Calculated properties

When the gas-phase reaction Co(dmap)3 → Co(dmap)2 + dmap (dmap: 1-dimethylamino-2-propoxo) is calculated with PBE0-D3(BJ) (remark: not checked against measurements; a ground state's spin is unsure), the bond strength as the dissociation enthalpy at T = 298 K is 149.5 kJ mol⁻¹ and the molar reaction entropy Δ_rS_m at 298 K and 1 bar is 214 J/(mol K).

We ran r2SCAN+rVV10 on H2Se adsorbed on the clean Ru(0001) surface (coverage 0.99 per nm², intact) (remark: this method missed its lab check; at best metastable, as a reacted form is lower in r2SCAN+rVV10) and found that its adsorption energy E_ads (negative = exothermic) is -1.21 eV.

When interstitial Ti (Ti_i) in GaN (charge +2, spin 1, about C3v symmetry, nucleus: Ga with 4 N at 1.93 to 2.00 Å, 3.94 Å from the atom with the most spin, mean of 3 alike) is calculated with PBEsol on HSE06 geometries (remark: the isotropic part lacks core polarization), the Fermi contact term for ⁶⁹Ga is -1.53 MHz and the ⁶⁹Ga anisotropic hyperfine parameter b (A∥ = a + 2b) is -0.27 MHz.

We ran r²SCAN on substitutional Au (AuC) in C (Fd-3m) (in its lowest form at each charge) (remark: the spin is unsure) and found that its trap level Et − Ev (+/0) is 1.28 eV, its pressure coefficient of the (+1/0) transition level relative to the valence band maximum is 3 meV/GPa and its pressure coefficient of the energy separation from the (+1/0) level up to the CBM is 2 meV/GPa.

We ran harmonic transition-state theory on optB88-vdW//rev-vdW-DF2 on CNH* → NH* + C* on C/Rh(111) (C precoverage = 4.0 nm⁻²) (1.01 nm² cell) (remark: the same calculation in rev-vdW-DF2 missed its lab check on clean surfaces' barriers; the layer rearranges into a higher form than its reference, and a lower one may exist; the barrier may be too high, as the path starts above the reactants' lowest state) and found that its log10 of the site-normalized backward rate constant in s⁻¹ at unit coverages, 300 °C is -0.8.

When I(ads) on tetragonal WSi2(112), Si-terminated is calculated with RPBE//rev-vdW-DF2 (remark: the same calculation in rev-vdW-DF2 missed its lab check on binding energies), the ΔG_ads (harmonic approximation, 200 °C, 10 Pa) is -1.36 eV, the ΔG_ads (harmonic approximation, 300 °C, 10 Pa) is -1.16 eV and the ΔG_ads (harmonic approximation, 400 °C, 10 Pa) is -0.95 eV.

When the reaction N-H* + Ru(tmm)(CO)3 → N-Ru(CO)3(tmm·H)* (Ru(tmm)(CO)3 = tricarbonyl(trimethylenemethane)ruthenium) at a full inhibitor layer of HCOOH (bound by HCOOH + NH2* → CHO2* + NH3; 4.3 per nm²), less one molecule per cell, on NH2/NH-terminated amorphous Si3N4 (4.3 NH2/nm², 4.3 NH/nm²) (1.16 nm² cell) is calculated with ωB97M-V//r2SCAN+rVV10 (remark: not checked against measurements; from a constrained structure, not a true saddle; its edge-sharing tetrahedra may be unusually reactive; one patch of a glass that a learned potential made; the slab has a lower form; the true top may be higher), the apparent barrier (transition state vs. separated reactants) is 0.86 eV, the Ea from the adsorbed state is 1.54 eV and the increase in TS energy caused by the inhibitor, relative to the uninhibited surface, each at its best site is 0.31 eV.

We ran PBE0-D3(BJ) on r2SCAN+rVV10 geometries on the reaction Si-C + NH3 → Si-NH2 + H-C of one molecule with one Si-C bond in amorphous SiCN:H with a hydrogen content of 21 at.% (simulation cell Si46N32C26H28) (at the bond with the lowest transition state found) (remark: barely checked against measurements; the glass is a bond-switching model; this glass's gap and easiest reactions may be those of defects; probably about 0.2 eV too low, to judge by coupled cluster on molecules) and found that its barrier to reaction from the molecule's energetically most favourable state beside the bond is 0.54 eV.

We ran r2SCAN+rVV10 on a substrate-free Hf0.5Zr0.5O2 film with a thickness of 8 cation layers, cut parallel to the (101) plane of the polar Pca21 crystal (polar axis c, Hf and Zr in alternate planes, with 3 H2O taken up on each face and 1 × (H⁺ taken off on the positive face and H⁺ added on the negative face) per 37 Å² cell) (remark: not checked against measurements) and found that its in-plane surface stress τ in the direction of the 5.04 Å cell vector (positive in tension) is 0.35 N/m, its surface stress component perpendicular to the 5.04 Å axis (positive in tension) is 1.33 N/m and its shear surface stress along the 5.04 Å cell edge (absolute value) is 0.90 N/m.

When a C atom (bonded to 2 H, C and S) of intact adsorbed EtSH on bare TiN(100) surface (coverage 0.86 per nm²) is calculated with PBEsol ΔSCF on r2SCAN+rVV10 geometries (remark: its lab check passed, but had no case like this; the hole is probably overscreened in this small cell), the binding energy Eb of the carbon 1s level with respect to the Fermi energy after calibration to one experimental line is 286.44 eV.

We ran r2SCAN-D4//PBE0-D3(BJ) on the gas-phase reaction MnCl3 → MnCl2 + Cl and found that its bond strength as the dissociation enthalpy at T = 298 K is 219.5 kJ mol⁻¹.

When the aqueous equilibrium [Pd(OH)4(H2O)2] ⇌ [Pd(OH)5(H2O)]⁻ + H⁺ is calculated with r2SCAN-D4/SMD//B3LYP-D4 with no outer waters and a literature proton hydration energy (remark: the same calculation in ωB97M-V/SMD missed its lab check; the method's mean absolute error on like measurements is 4.0 log units), the pKa (25 °C) is 5.7.

We ran r2SCAN+rVV10 on layered hexagonal (held flat) Al0.67Sc0.33N with B on 16.7% of the cation sites (stress-free, one quasi-random Al24Sc16B8N48 cell) and found that its mean Bader net atomic charge on aluminum is 2.50 e, its mean Bader net atomic charge on scandium is 1.89 e, its mean Bader net atomic charge on boron is 2.23 e and its mean Bader net atomic charge on nitrogen is -2.25 e.

We ran r2SCAN+rVV10//rev-vdW-DF2 on Ni(111) with adsorbed cyclo-CH(O)CHCHCHCH (remark: the same calculation in rev-vdW-DF2 missed its lab check) and found that its formation energy E_f with respect to gaseous H2O, CH4 and H2 is 5.68 eV.

We ran ωB97M-V//ωB97X-D3(BJ) on the gas-phase dissociative electron attachment e⁻ + Ir(O2CH)3 → Ir(O2CH)2⁻ + O2CH (remark: not checked against measurements; a ground state's spin is unsure) and found that its thermodynamic energy threshold E_thr at 0 K is 1.96 eV.

We ran r2SCAN on HSE06 geometries on the Ge-P pair (GeSi–PSi) in alpha-quartz O2Si (P3_221) (charge 0, spin 1/2, about C1 symmetry, nucleus: O with 1 Si at 1.60 Å and 1 Ge at 1.78 Å, 1.78 Å from the atom with the most spin, the higher in isotropic coupling's size of 2 such) (remark: this charge is never the stable one) and found that its nuclear quadrupole coupling constant of ¹⁷O is -6.08 MHz and its Voronoi atomic spin population ρ is 0.038 electrons.

We ran r2SCAN+rVV10 on a 6-atom silver nucleus on the clean α-Al2O3(0001) surface (lowest flat-lying form) (remark: the flat form isn't level) and found that its shortest Ag-Ag distance in the cluster is 2.68 angstrom, its closest contact with a surface O atom is 2.47 angstrom, its Σq_Bader over the cluster atoms is -0.02 e, its net Hirshfeld spin moment of the cluster is 0.0 μB and its cluster–support adhesion energy, E_adh (gas-phase cluster fixed in the adsorbed geometry as reference, positive for binding) is 4.56 eV.

When a random distribution of silicon vacancies in Mo3Si (Pm-3n) (6.2 per 100 lattice sites, or 25% of the Si sites, atoms at rest, averaged over directions) is calculated with LDA + Kubo-Greenwood on PBEsol geometries (remark: not checked against measurements; the extrapolation to zero broadening is over 20% unsure), the residual resistivity ρ0 is 44.7 μΩ·cm and the residual resistivity per unit defect concentration is 7.2 μΩ cm per % of sites.

When gaseous GaCl2(OPh) (name: dichloro(phenoxo)gallium) is calculated with ωB97M-V//ωB97X-D3(BJ), the positive-ion energy change on relaxing from the neutral's geometry is -0.48 eV and the energy of the relaxed anion relative to the anion at the neutral geometry is -1.54 eV.

When an Er-on-Zr substitution (ErZr) in monoclinic O2Zr is calculated with r²SCAN, the Bader charge of the Er atom in charge state -1 is 2.20 e.

We ran HSE06 on r2SCAN geometries on an In atom (neighbours O at 2.05, 2.05, 2.10, 2.10 and 2.50 Å; nearest metal Ga at 3.00 Å; 3.97 Å from the defect) at an O vacancy (charge +1; the missing O was bonded to 3 In and 1 Ga; nearest metals Ga at 1.5 Å, In at 1.9 Å, In at 2.3 Å, In at 2.9 Å and Ga at 3.7 Å) in amorphous In-Ga-Zn-O (In:Ga:Zn = 3:2:1) (remark: a learned potential made the glass; this form is never the stable one in HSE06) and found that its atomic s spin population ρs in the PAW sphere is 0.003 electrons, its np↑ − np↓ within the atomic PAW sphere is 0.003 electrons and its d spin density integrated over the atom's PAW sphere is 0.001 electrons.

We ran B2GP-PLYP-D3(BJ)//ωB97X-D3(BJ) on the splitting of a free HfF3(NH3) molecule into neutral HfF2(NH3) and F fragments (remark: not checked against measurements; the spin-orbit correction may lower a closed shell slightly too much) and found that its bond cleavage energy at 0 K is 6.69 eV.

We ran ωB97X-D3(BJ) on gaseous GaMe(NCO) (name: (isocyanato)(methyl)gallium) and found that its central atom–ligand distance d(Ga–C) is 1.989 angstrom, its r(Ga-N) is 1.872 angstrom and its bond angle ∠(C–Ga–N) is 113 °.

We ran r2SCAN ΔSCF on N on Si's site next to interstitial N in diamond cubic Si (Fd-3m) (charge 0, atom: Si with 2 N at 1.77 Å and 2 Si at 2.50 Å, part of the defect) (remark: such values missed their lab check; one k-point can split like atoms by about 0.3 eV; the frozen core may make Si's shifts 10 to 20% too large) and found that its Si 2p core-level binding energy shift from the defect-free crystal is 1.37 eV, its initial-state contribution to the Si 2p core-level shift relative to the perfect crystal is 1.21 eV and its final-state contribution to the Si 2p core-level shift relative to the perfect crystal is 0.16 eV.